Simulation summary

| crystal | space group | system | method | remark | result |
|---|---|---|---|---|---|
| GaAlAsBi | No. 160 | - | PET-OMat-S (machine-learned potential) | - | atomic volume 28.7 Å^3/atom |
| TaMoN2 (10-10) | No. 164 | film thickness 7.4 Å | PBEsol | - | electron work function 4.46 eV |
| HfSeTe | No. 156 | As_Se center, site fraction 1/9 | PBE+D3(BJ) | - | substitution energy E_sub 1.44 eV |
| Ti2MoWS8 | Pm | - | r²SCAN+rVV10 | doubtful: it includes the strain energy of another functional's geometry | enthalpy of mixing ΔH_mix from the R3m end members TiMoS4 and TiWS4 -1.402 meV per atom |
| GaAl3As4 (11-20) | No. 160 | film thickness 10.0 Å | PBE+D3 | - | valence band maximum below the vacuum level 5.09 eV |
| HfZrO4 | P21/m | (010) surface, 3.6 Å film | PBEsol | - | mean NN distance 1.982 angstrom; vertical distance between the film's topmost and bottommost nuclei 1.919 angstrom; shortest interatomic distance d_min 1.979 angstrom |
| TiSnO4 | No. 31 | - | PBEsol+U | - | calculated minimum direct band gap 1.958 eV |
| Sr4Ca4SnGe3 | Pm | - | PBEsol | - | ΔEf -0.64 eV per atom |